## InGaZnO4 with an amorphous structure, nearest metal to an H on metal at an O vacancy holding two H (charge +2)
r²SCAN results
remark: such values missed their lab check; a learned potential made the glass; some sites include a lasting rearrangement of the glass
size of the quadrupole coupling C_Q of ⁷¹Ga (highest of 6 sites where that is Ga): 23.1 MHz
scatter (1σ) of the size of the quadrupole coupling C_Q of ⁷¹Ga (over 6 sites where that is Ga): 4.8 MHz

## α-cristobalite SiO2(101) surface with a single-silanol density of 4.9 nm⁻², reaction O-SiMe3* + HfCl4 → O-HfCl3* + SiMe3Cl (inhibitor's displacement; following O-H* + SiMe3(NMe2) → O-SiMe3* + HNMe2; the grafted Si is bonded to one O of the surface), 1.63 nm² cell
RPBE//r²SCAN+rVV10 results
remark: not checked against measurements
activation barrier (from the adsorbed state): 2.63 eV
transition-state energy (relative to the separated reactants): 2.78 eV
reverse barrier (from the adsorbed products): 1.98 eV
overall barrier (largest rise from any state to a later one, desorption included): 2.78 eV

## single Cu adatom on the Ru(0001) surface alloy with 25 at.% In in the outermost layer
PBEsol results
remark: the same calculation in r2SCAN+rVV10 missed its lab check on metal adatoms; the added element's arrangement is assumed
adsorption energy from the free atom (negative if bound): -3.538 eV

## initially bare amorphous HfO2, after replacing 7.5 O per nm² by 2 F each, removal of one surface atom as HfF4(g), 1.20 nm² cell
r²SCAN+rVV10 results
remark: not checked against measurements; a rebuilt layer, which a real surface needn't reach; an upper bound; one patch of a glass that a learned potential made; the slab may be too thin
removal energy (at the easiest site found, with any ligands taken from the surface): 3.69 eV